DFT results

SrLaAuGe(110) (space group F-43m, cubic), d_slab = 5.3 Å by WC (remark: doubtful: it includes the strain energy of another functional's geometry) -> surface formation energy 0.8 J/m2
Y2PtTe(11-20) (space group R-3m, rhombohedral), d_slab = 6.1 Å by PET-MAD-S 1.6 (machine-learned potential) -> surface formation energy 1.0 J/m2
ordered InP0.75As0.25(11-20) (space group R3m, rhombohedral), d_slab = 10.5 Å by HSE -> surface formation energy 0.6 J/m2
LaAgPb(11-20) (space group P63mc, hexagonal), d_slab = 9.7 Å by PET-OMat-S (machine-learned potential) -> surface formation energy 0.8 J/m2